formula & symmetry & case & functional & remark & result & experiment \\
\hline
monoclinic ordered Ga$_{0.75}$Al$_{0.25}$P & Cm, No. 8 & - & PBE & - & calculated smallest direct gap 1.392 eV & - \\
MgSn5O6 & P4mm & +2.4% biaxial strain in the (001) plane, other dimensions held & HSE06@PBE & - & calculated band gap 1.46 eV & - \\
B2 NaCl & Pm-3m & - & HSE06@PBE & - & calculated band gap 5.22 eV & NaCl (NaCl structure, Fm-3m): band gap 8.6 eV \\
orthorhombic V$_{2}$GeO$_{4}$F$_{2}$ & Pnma, No. 62 & -2% biaxial strain in the (100) plane & PBEsol & - & net magnetic moment 0.44 μB/atom & - \\
tetragonal Pd$_{4}$BC & I422, No. 97 & - & PET-OMat-S (machine-learned potential) & - & formation energy 0.38 eV/atom & - \\
alpha-LiGaO$_{2}$ & - & -1.2% uniaxial strain along [11-20] & r2SCAN & - & mean electron effective mass 0.42 m_e & - \\
cubic Mo$_{3}$Fe$_{3}$B & Fd-3m, No. 227 & - & PBE & - & lattice constant a 11.12 Å & - \\
monoclinic ordered Zr$_{0.5}$Hf$_{0.5}$O$_{2}$ & P2$_{1}$, No. 4 & - & PBEsol & doubtful & hole mass (harmonic mean over directions) 2.654 m_e & - \\